[r²SCAN] rhombohedral ZrTa2Ir2Ga2 in R-3m: interband ε2 at 0.5 eV = 36, interband ε2 at 0.75 eV = 42, interband ε2 at 1 eV = 24, interband ε2 at 1.25 eV = 32, interband ε2 at 1.5 eV = 22, interband ε2 at 2 eV = 16
[r²SCAN] orthorhombic LaAuAl4 in Cmcm: principal EFG component Vzz at the La site = 7.40 ×10²¹ V/m², asymmetry parameter η of the La EFG tensor = 0.47, absolute value of the nuclear quadrupole coupling constant of lanthanum = 36.8 MHz, highest-frequency La NQR line = 7.72 MHz
[r²SCAN] tetragonal MnPt6Ga in P4/mmm: E_form = -0.48 eV atom⁻¹
[r²SCAN shifted to the HSE06 gap] triclinic CaMgP2O7 in P-1: long-wavelength refractive index = 1.63, electronic dielectric constant = 2.65, real part of the complex refractive index at 589 nm = 1.64, Δn(λ → ∞) = 0.021, birefringence Δn at 589 nm = 0.022, Abbe number (νd) = 82
[HSE] trigonal Ga4Cr2O9 in P-3c1: theoretical Eg^dir = 5.05 eV
[r²SCAN] cubic Sc6Mg2CN in Fm-3m: interband ε2 at 0.5 eV = 19, interband ε2 at 0.75 eV = 17, interband ε2 at 1 eV = 14, interband ε2 at 1.25 eV = 11, interband ε2 at 1.5 eV = 15, interband ε2 at 2 eV = 16
[r²SCAN] orthorhombic Sc4SiCSb in Cmcm: Re εr at 633 nm wavelength = 9.5, imaginary part of the dielectric function at 633 nm = 15
[r²SCAN] Co3NiSb12 in R-3 (remark: metallic, and in good metals electrons carry most of the heat): B/G = 1.54, compressional wave velocity = 4.68 km/s, transverse sound velocity = 2.76 km/s, Debye velocity = 3.06 km/s, ΘD = 318 K, minimum lattice thermal conductivity κ_min = 0.69 W m⁻¹ K⁻¹
[r²SCAN] BaCuIn4 in Cmcm: abs. cross section per particle volume (small sphere in water, 400–700 nm) = 15 μm²/μm³, abs. cross section per particle volume (small sphere in water, 700–1350 nm) = 3.1 μm²/μm³
[r²SCAN] monoclinic MgRh6B5 in C2/m: abs. cross section per particle volume (small sphere in water, 400–700 nm) = 13 μm²/μm³, abs. cross section per particle volume (small sphere in water, 700–1350 nm) = 5.0 μm²/μm³
[r²SCAN+rVV10] CsK(SH)2 in Pm: electron effective mass along the b axis = 0.39 m0, electron effective mass at 17° from [10−1] = 0.42 m0, electron effective mass at 7° from [101] = 0.61 m0
[r²SCAN+rVV10] Ca2Bi in I4/mmm: me* in the ab plane = 0.56 m0, electron effective mass along c = 3.5 m0
[r²SCAN] hexagonal ZrCuP in P-6m2: interband ε2 at 3 eV = 12, interband ε2 at 5 eV = 9.6
[r²SCAN] Ti6AuSb2 in P-62m: unscreened Drude plasma energy = 2.67 eV, minimum unscreened ħω_p over polarizations = 1.40 eV, position of the lowest plasmon resonance = 16.51 eV, plasmonic figure of merit −ε′/ε″ at 633 nm = 0.08, fraction of incident sunlight absorbed by an opaque specimen = 43 %, light transmittance τv of a 10 nm layer = 25 %
[r²SCAN] orthorhombic La11Ag4Al9 in Cmmm: density of states at the Fermi level = 0.58 per eV per atom
[r²SCAN] monoclinic Ca2BiFeO6 in C2/m: Weiss temperature θW = -366 K